optB86b-vdW predicts that a 5-layer stack of WSe2 in AbA BcB CbC AcA CaC stacking (stacking written from the bottom layer up, anion sites capitalized) (remark: not checked against measurements) has a lattice const. (fixed to the 1L value) of 3.297 Å, a binding energy per pair of adjacent layers of 25.13 meV Å⁻², a potential step ΔV (upper minus lower vacuum) of -0.1 mV and a vertical electric polarisation P_2D (upwards taken as positive) of -0.001 pC/m.